Simulation summary

crystal, space group, case, theory, remark, result
In4NPAs2, "P-42m, tetragonal", -, HSE12s, -, bulk modulus 77 GPa
Y2PdGe, "Amm2, orthorhombic", -, HSE06, -, density of states within about 0.2 eV of the Fermi level 0.355 states/eV per atom; mean Fermi velocity 4.298 10⁵ m/s
NaSnH, "Ama2, orthorhombic", -, r²SCAN, -, lowest optical phonon at the zone centre (negative if imaginary) 36.50 cm⁻¹
MgAl2SnO6, "R3, rhombohedral", under biaxial strain of +0.5% in the (0001) plane, HSE06+BSE, -, refractive index at 589 nm with excitons 1.913
InGaY2N4, "R3m, rhombohedral", -, r²SCAN, -, hole mass (harmonic mean over directions) 0.430 m_e
InSeI (indium selenoiodide), "C2/m, monoclinic", -, vdW-DF3-opt1, doubtful: it relaxed to a cell whose proportions differ from the given one's by over 8%, mean electron effective mass 0.14 m_e
FePtNi10, "C2/m, monoclinic", -1.6% [010] uniaxial strain, HISS, -, net magnetic moment 1.05 μB/atom
Mg2Ge2PBi3, "C2, monoclinic", +4.5% [001]/[010] shear strain, r²SCAN, doubtful: the gap is so narrow that the bands may be crossed or inverted, calculated smallest direct gap 0.144 eV
Pb3STeSe, C2/m, -, vdW-DF-cx, doubtful, mean electron effective mass 0.13 m_e
Al2Ga4As3Sb3, P3m1, -, r²SCAN, -, volume 25.8 Å³/atom
CaPdBi2O6, "R3, rhombohedral", -, PBEsol, doubtful, static dielectric constant 34.4
LuAgSSe, "R-3m, rhombohedral", under biaxial strain of +3% in the (11-20) plane, r2SCAN+D3(BJ), -, calculated band gap 1.71 eV